At the DFT (PBEsol) level, Sr2CdBiSb (Cmc21) (remark: without LO-TO splitting) shows a highest zone-center phonon frequency of 154 cm-1.
According to r2SCAN meta-GGA, CdSiAsP (I212121) (remark: without LO-TO splitting) has a highest zone-center phonon frequency of 461 cm-1.
At the r2SCAN meta-GGA level, Sn2S3 (R-3m) (remark: doubtful: it includes the strain energy of another functional's geometry) shows a formation energy of -0.43 eV/atom. In experiments on Sn2S3 (Pnma), the formation enthalpy is -63 kcal/mol (298 K).
At the r2SCAN meta-GGA level, BaMgAl3 (I-4m2) (keeping the BaMgGa3 lattice) shows a density of states within about 0.2 eV of the Fermi level of 0.345 states/eV per atom, a Drude plasma energy (mean over directions) of 3.981 eV, a Drude plasma energy (in the basal plane) of 4.373 eV, a Drude plasma energy (along c) of 3.048 eV, a resistivity times mean free path, ρλ (mean over directions) of 21.04 10⁻¹⁶ Ω m² and a resistivity times mean free path, ρλ (in the basal plane) of 18.59 10⁻¹⁶ Ω m².
At the PET-OMat-S (machine-learned potential) level, In2GaAlN4 (I-4) shows a mean lattice thermal conductivity at 300 K of 47.66 W/(m K), a lattice thermal conductivity across the c axis at 300 K of 49.75 W/(m K), a lattice thermal conductivity along the c axis at 300 K of 43.50 W/(m K) and a mean lattice thermal conductivity at 300 K with a single isotope of each element of 48.31 W/(m K).
According to r2SCAN+D4, MgLu3O (Pm-3m) (+1% biaxial strain in the (111) plane) has a computed band gap of 0.00 eV.
According to SOGGA, ScRhCu4 (F-43m) (keeping the TiRhCu4 lattice) has a density of states within about 0.2 eV of the Fermi level of 0.664 states/eV per atom.
At the SCAN level, Ag2CaPbBr6 (R3) (remark: doubtful: it includes the strain energy of another functional's geometry) shows a formation energy of -1.24 eV/atom.
According to HSEsol, gamma-TiAl (remark: without LO-TO splitting) has a highest zone-center phonon frequency of 305 cm-1.
According to DFT (PBEsol), Cu5InF8 (I-4) (remark: without LO-TO splitting) has a highest zone-center phonon frequency of 476 cm-1.
According to SCAN0, BeZn3Se4 (I-42m) has a computed band gap of 3.99 eV.
At the SOGGA11-X level, Ba2InO3Br (P4/nmm) (+2% biaxial strain in the (001) plane) shows a computed smallest direct gap of 5.503 eV.